Ti2V11 (R-3m), neutral Ti vacancy (Vac_Ti), 52-atom supercell, V-rich conditions / PET-OMAD-S (machine-learned potential) / ΔE_f 3.44 eV
Ta8Al (I4/mmm), neutral Ta vacancy (V_Ta) (next to 2 Al and 12 Ta), 27-atom supercell, Al-rich conditions / PET-OMAD-S (machine-learned potential) / ΔE_f 2.58 eV
CsTiO6I (P312), neutral native Cs interstitial (Cs_i), 27-site supercell, all Δμ = 0 relative to the elemental phases / r²SCAN+D3(BJ) / ΔE_f -1.41 eV
InGa2AlP4 (I-4), neutral antisite Ga on the In sublattice (Ga_In), 40-site supercell, all Δμ = 0 relative to the elemental phases / GAM (remark: doubtful: it includes the strain energy of another functional's geometry) / ΔE_f -0.69 eV
In5Al3As8 (P222), neutral antisite Al on the In sublattice (Al_In) (site 4 of 4), 32-site supercell, all Δμ = 0 relative to the elemental phases / GGA-PBEsol / ΔE_f -0.39 eV
HfGe2Si3N8 (C2/m), neutral antisite Ge on the Si sublattice (Ge_Si) (4-fold site), 56-site supercell, all Δμ = 0 relative to the elemental phases / GGA-PBEsol (remark: doubtful: the cell isn't fully relaxed) / ΔE_f 1.88 eV
Mg5RhAg (P4/mmm), neutral Ag interstitial, 28-atom cell, from the pure elements / mBEEF (remark: doubtful: it includes the strain energy of another functional's geometry) / ΔE_f -0.89 eV
CaY2HfAs4 (P2/m), neutral As vacancy (V_As) (next to 2 Ca, 1 Hf and 3 Y), 32-site supercell, all Δμ = 0 relative to the elemental phases / AM05 (remark: doubtful: it includes the strain energy of another functional's geometry) / ΔE_f 2.85 eV
MgZnO2 (C222), neutral Zn vacancy (V_Zn) (site 1 of 2), 24-site supercell, all Δμ = 0 relative to the elemental phases / HSE06 / ΔE_f 6.45 eV
La2AgAu3Sn4 (P-4m2), neutral Sn vacancy (V_Sn) (site 1 of 3), 30-site supercell, all Δμ = 0 relative to the elemental phases / HSE06 (remark: doubtful: it includes the strain energy of another functional's geometry) / ΔE_f 0.84 eV
Cs2NaVI6 (P-3m1), neutral Ar at an interstitial site (Ar_i), 30-site supercell, all Δμ = 0 relative to the elemental phases / r²SCAN+D3(BJ)-ATM (remark: doubtful: it includes the strain energy of another functional's geometry) / ΔE_f -0.03 eV
CrCu7 (Fm-3m), neutral antisite Cr on the Cu sublattice (Cr_Cu) (next to 12 Cu), 32-atom supercell, Cu-rich conditions / LDA (remark: doubtful: it includes the strain energy of another functional's geometry) / ΔE_f -0.34 eV